DFT results

Crystal  Case  Method  Remark  Result
H₂O_ad + O_ad → 2 OH_ad on the mixed Al–Ir termination of IrAl(110)  -  optB88-vdW//rev-vdW-DF2  not checked against measurements  reaction energy with each species adsorbed separately -0.16 eV
a-SiO₂ with an OH site density of 4.1 sites/nm²  reaction O-[C4H12NSi]* + MoOCl4 → O-MoCl4(O[C4H12NSi])* at a full inhibitor layer of bis(dimethylamino)dimethylsilane (bound by SiMe2(NMe2)2 + H* → SiC4H12N* + C2H7N; 2.1 per nm²), 1.45 nm² supercell, gas pressure 10 Pa  transition-state theory on optB88-vdW//r2SCAN+rVV10  not checked against measurements; one patch of a glass that a learned potential made; the adsorbed precursor is ionized, so this holds only at about one per cell; the slab has a lower form; with estimated vibrations  log10[k(400 °C)/s⁻¹] for the adsorbed precursor state reacting -4.3
HfO₂:Zr in the polar orthorhombic phase at 50% cation substitution, the dopants filling adjacent (100) cation planes in turn  mechanically free, Hf₁₆Zr₁₆O₆₄ cell, monodomain, long axis as 1, polarization as 3, sign of P taken from the fluorite reference  HSE06 hybrid DFT  not checked against measurements  e33 -1.36 C m⁻²; e31 -1.92 C m⁻²; e32 -1.60 C m⁻²; e15 -0.31 C m⁻²; e24 0.59 C m⁻²
bare AlN(10-10)  In atom (in CH3In; bonded to C, and to 2 N of the surface) of reacted InMe3 (split into CH3In (on N) and 2 × CH3 (on Al)), coverage 1.08 per nm²  r2SCAN ΔSCF on r2SCAN+rVV10 geometries  its lab check passed, but had no case like this; its calibration, in a metal, may not carry over; other products may be lower  indium 3d5/2 ionisation energy referred to the adsorbate-free surface's vacuum level after calibration against a single measured line 450.26 eV
fcc Cu(110) with one adsorbed O atom per cell  108 Å² surface cell  r2SCAN meta-GGA  not checked against measurements  k∥-conserving fraction of electron reflection 0.67; share of reflected electrons that change band 0.00
non-crystalline InGaZnO₄  In atom (bonded to 5 O and 1 H; to 5 O without the defect; 2.02 Å from the defect) at interstitial H (charge -1; as H on metal; nearest metals In at 1.8 Å, In at 2.0 Å, Ga at 3.0 Å, Ga at 3.0 Å and In at 3.1 Å)  r2SCAN meta-GGA  not checked against measurements; a learned potential made the glass; usually not the lowest form at this charge; includes a lasting rearrangement of the glass; without the cell's charged background, about 0.2 eV higher per unit of positive charge; with the core hole its sign may differ  ΔEB(In 1s, initial state) with respect to the pristine-film In average -0.42 eV; In 1s binding energy shift in the initial-state approximation, relative to the same atom without the defect -0.28 eV
gas-phase ion-pair formation e⁻ + PbMe → Pb⁺ + CH3⁻ + e⁻  -  r2SCAN-D4//ωB97X-D3(BJ)  not checked against measurements  thermochemical threshold at 0 K 8.69 eV
freestanding HfO₂ membrane with (112) faces and 8 cation layers, derived from the tetragonal P42/nmc polymorph  indexing cell 3.6 Å × 3.6 Å × 5.2 Å, H₂O uptake of 1 per 36 Å² per side  PBEsol on r2SCAN+rVV10 geometries  not checked against measurements  bulk energy of the parent phase with respect to monoclinic P21/c bulk 134.8 meV per cation